1. GaN, Be–Mn defect pair (Beᵢ–Mn(Ga)), charge +2, spin 2, about Cs symmetry, nucleus: Ga with 4 N at 1.94 to 1.95 Å, 3.18 Å from the atom with the most spin, mean of 2 alike: DD-PBE0 on HSE06 geometries (remark: the isotropic part lacks core polarization) Fermi contact term for ⁶⁹Ga 14.9 MHz, anisotropic part (A∥ − a_iso)/2 of the ⁶⁹Ga hyperfine interaction 1.07 MHz
2. β-Ga₂O₃ in C2/m, no. 12, As at the Ga position (As(Ga)), charge +1, spin 1/2, on the Ga site with 4 O at a mean 1.84 Å, about Cs symmetry, nucleus: Ga with 4 O at 1.83 to 1.86 Å, 5.89 Å from the atom with the most spin: r2SCAN on HSE06 geometries (remark: this charge is never the stable one; the isotropic part lacks core polarization; in a test radical the isotropic part was over 25% off the all-electron value) Fermi contact term for ⁶⁹Ga 29.2 MHz, anisotropic part (A∥ − a_iso)/2 of the ⁶⁹Ga hyperfine interaction 1.41 MHz
3. GaAs, H–As defect pair (Hᵢ–As(Ga)), charge 0, spin 1/2, about C3v symmetry, nucleus: Ga with 4 As at 2.45 Å, 6.08 Å from the atom with the most spin, mean of 3 alike: hybrid DFT (HSE06) (remark: this charge is never the stable one; rough, as it's sensitive to the k-mesh; the isotropic part lacks core polarization) Fermi contact term for ⁶⁹Ga 11.0 MHz, anisotropic part (A∥ − a_iso)/2 of the ⁶⁹Ga hyperfine interaction 1.30 MHz
4. rutile SnO2 in P42/mnm, Ga on Sn's site next to Ta on Sn's site, charge +1, spin 1/2, about Cs symmetry, nucleus: Ga with 5 O at 1.94 to 2.16 Å, part of the defect, 2.16 Å from the atom with the most spin: hybrid DFT (HSE06) (remark: the isotropic part lacks core polarization) Fermi contact term for ⁶⁹Ga -34.9 MHz, anisotropic part (A∥ − a_iso)/2 of the ⁶⁹Ga hyperfine interaction 0.80 MHz